SnTiCrO6 (P4_2nm, No. 102), Sn-119 Moessbauer spectrometry
functional: r2SCAN
Sn isomer shift relative to CaSnO3 or SnO2: 0.11 mm/s
Mössbauer quadrupole splitting of tin: -0.41 mm/s
V_zz(Sn): 4.96 ×10²¹ V/m²
(V_xx − V_yy)/V_zz at the Sn site: 0.07

MgNiAs (P4/nmm)
functional: r2SCAN
perceptual lightness L*: 64
CIELAB a* (+ red, − green): -4
colour coordinate b*: -4
chroma C*: 5